DFT results

When RbLiNa2SeS [Imm2] is calculated with DFT (PBEsol), the lowest ω_opt(Γ) (< 0 if imaginary) is -123.4 cm-1, the ⟨ε∞⟩ is 4.112 and the directionally averaged long-wavelength refractive index is 2.028.

When SrTiSb [I4/mmm] ((110) plane strained biaxially by -0.5%) is calculated with DFT (PBEsol), the lowest ω_opt(Γ) (< 0 if imaginary) is 81.10 cm-1.

When CdI2-type HfSe2 is calculated with DFT (LDA), the lowest ω_opt(Γ) (< 0 if imaginary) is 101.9 cm-1.

We ran hybrid DFT (HSE06) on ZnTe [P6422] ([0001]–[1-100] shear strain: +4.5%) and found that its lowest ω_opt(Γ) (< 0 if imaginary) is 50.35 cm-1.

We ran MACE-MPA-0 (machine-learned potential) on Y2In2AlN5 [R-3m] and found that its lowest ω_opt(Γ) (< 0 if imaginary) is 68.05 cm-1.

We ran PET-MAD-S 1.6 (machine-learned potential) on Rb2NaZnF6 [Fm-3m] and found that its lowest ω_opt(Γ) (< 0 if imaginary) is 90.61 cm-1.

When wurtzite ZnO [P63mc] (+1.5% shear strain between [1-100] and [11-20]) is calculated with BLYP, the lowest ω_opt(Γ) (< 0 if imaginary) is 79.09 cm-1.

When Cs3KPt2H4 [P-4m2] is calculated with PET-OMAD-S (machine-learned potential), the lowest ω_opt(Γ) (< 0 if imaginary) is 11.86 cm-1.

When Cd2Sc3InO8 [R-3m] ((0001) plane strained biaxially by -1.2%) is calculated with r²SCAN+D3(BJ), the lowest ω_opt(Γ) (< 0 if imaginary) is 105.8 cm-1, the ⟨ε∞⟩ is 4.185, the directionally averaged long-wavelength refractive index is 2.046 and the double refraction (ne − no) is 0.026.

When Sn5C [P-6m2] is calculated with DFT (r2SCAN), the lowest ω_opt(Γ) (< 0 if imaginary) is 21.96 cm-1.

When CaMnSn [P4/nmm] is calculated with DFT (r2SCAN) (remark: not the ground state), the lowest ω_opt(Γ) (< 0 if imaginary) is 82.45 cm-1.

We ran MACE-MPA-0 (machine-learned potential) on Ba2OsBiO6 [R-3] (-0.75% strain applied along the [1-100] axis) (remark: not the ground state; doubtful: the cells may differ in a second way, such as a distortion that only some of them made, so their differences needn't come from the stated change) and found that its lowest ω_opt(Γ) (< 0 if imaginary) is 23.93 cm-1.

We ran HSE06+D3(BJ) on PtTe [R-3m] ((0001) plane strained biaxially by -1.6%) and found that its lowest ω_opt(Γ) (< 0 if imaginary) is 101.2 cm-1.

When VNi2Ga [P4/mmm] is calculated with PET-OMat-S (machine-learned potential), the lowest ω_opt(Γ) (< 0 if imaginary) is 139.4 cm-1.

We ran DFT (r2SCAN) on ZrSiO4 [P4/nbm] and found that its lowest ω_opt(Γ) (< 0 if imaginary) is 166.1 cm-1, its direction-averaged lattice contribution to the thermal conductivity at room temperature is 15.89 W/(m·K), its κph(300 K) perpendicular to the c axis is 14.02 W/(m·K), its c-axis phonon thermal conductivity κph at room temperature is 19.62 W/(m·K) and its isotopically pure lattice thermal conductivity κ_pure at room temperature, averaged over x, y and z is 16.27 W/(m·K). As measured, ZrSiO4 (zircon, I41/amd) has a thermal conductivity of 0.05 W/(cm K), or 5 W/(m K) (ceramic), a thermal conductivity of 0.0401 W/(cm K) (single crystal, in the basal plane, 318.7 K, natural crystal with some impurity) and a thermal conductivity of 4.8 W/(m K) (along c, 298 K).

We ran PET-OMat-S (machine-learned potential) on Ca2SF2 [P-3m1] and found that its lowest ω_opt(Γ) (< 0 if imaginary) is 147.4 cm-1.